Calculated properties

## cleavage of hydrogen from surface-bound SiHOCH3, with SiOCH3 and H both staying adsorbed, on NbSi2(10-12) terminated by silicon
rev-vdW-DF2 results
Si-H distance in the transition state (breaking bond): 1.96 Å
magnitude of the transition state's imaginary frequency (rigid slab): 315 cm-1
net Bader charge on the adsorbate in the transition state: -0.35 e
zero-point correction to the forward barrier: -0.06 eV

## amorphous TiO2 with 4.1×10¹⁴ OH/cm², reaction [C6H5N]H* + Ru(EtCp)2 → [C6H5N]Ru(EtCp)* + EtCpH (Ru(EtCp)2 = bis(ethylcyclopentadienyl)ruthenium) at a full inhibitor layer of aniline (bound by aniline + OH* → C6H6N* + H2O; 2.7 per nm²), less one molecule per cell,, surface cell area 1.46 nm²
r2SCAN+rVV10 results
remark: an unconfirmed saddle; one patch of a glass that a learned potential made
reacting H-C distance at the transition state: 1.32 Å
reacting Ru-N distance at the transition state: 2.13 Å
reacting N-H distance at the transition state: 1.42 Å
reacting Ru-C distance at the transition state (shortest of 5): 2.26 Å
reacting Ru-C distance at the transition state (longest of 5): 3.14 Å

## the reaction Ti(N(CH3)2)* + H* → Ti* + HN(CH3)2* on Al-terminated Al3Ti(110)
harmonic transition-state theory on RPBE//rev-vdW-DF2 results
remark: the program warned about an electronic state; a lower minimum lies just before the saddle
log10 of the forward rate constant in s⁻¹ (200 °C, per site at unit coverages): -2.0
log10 of the forward rate constant in s⁻¹ (300 °C, per site at unit coverages): 0.7
log10 of the forward rate constant in s⁻¹ (400 °C, per site at unit coverages): 2.5

## H/Si(001)-(2×1), H-covered everywhere but the reaction site, reaction SiCl3* + H* → SiCl2* + HCl(g) (elimination from an adsorbed fragment; the group's Cl leaves with the other site's H, and its Si atom bonds to that site) at the two atoms of one dimer (Ge-SiCl3 and Ge-H), 2.36 nm² supercell
transition-state theory on HSE06-D3(BJ)//r2SCAN+rVV10 results
remark: not checked against measurements
log10 of the rate constant of crossing the barrier in s⁻¹ (400 °C): -7.0
log10 of the rate constant of crossing the barrier in s⁻¹ (600 °C): -2.1
log10 of the rate constant of crossing the barrier in s⁻¹ (800 °C): 0.9
log10 of the rate constant of crossing the barrier in s⁻¹ (1000 °C): 3.0

## amorphous In-Ga-Zn oxide (In:Ga:Zn = 3:1:2), O atom (bonded to 3 In and 1 Zn; 3.22 Å from the defect) at an O vacancy (charge 0; the missing O was bonded to 2 In and 1 Ga; nearest metals In at 1.5 Å, In at 1.6 Å, Ga at 2.9 Å, Ga at 3.1 Å and In at 3.4 Å)
HSE06 on r2SCAN geometries results
remark: such values missed their lab check; a learned potential made the glass; it may ionize in a larger cell; includes a lasting rearrangement of the glass
quadrupole coupling C_Q of ¹⁷O: -2.07 MHz

## the aqueous cleavage of the Si-N bond of Si(NHSiH3)2(NH2)-NH2 (a cluster model of silicon nitride) by water, 3 further explicit waters, in pure water, associative path
ωB97M-V/SMD//B3LYP-D4 results
remark: this method missed its lab check; ωB97M-V's Si-N barriers are far below those from measured etch rates
Gibbs energy barrier at 25 °C (largest rise from the reactants or any minimum reached first): 81.8 kJ/mol
log10 of the Eyring rate per bond in s⁻¹ (25 °C, in pure water): -1.5

## elementary step TiNCl3* → TiCl3* + N* over the TiN(100) facet terminated by both nitrogen and titanium
harmonic transition-state theory on rev-vdW-DF2 results
remark: this method missed its lab check on barriers
log10 of the forward rate constant in s⁻¹ (200 °C): -13.0
log10 of the forward rate constant in s⁻¹ (300 °C): -8.4
log10 of the forward rate constant in s⁻¹ (400 °C): -5.2
log10 of the backward rate constant in s⁻¹ (300 °C, per site at unit coverages): 12.1

## pair of neutral Ni and Pt atoms in vacuum, b = 0 trajectory on the lowest electronic state found, as a function of relative translational energy
scalar-relativistic CCSD(T) results
remark: not checked against measurements; lacks spin-orbit coupling, which matters here
distance of closest approach (at 30 eV): 1.333 Å
distance of closest approach (at 100 eV): 1.089 Å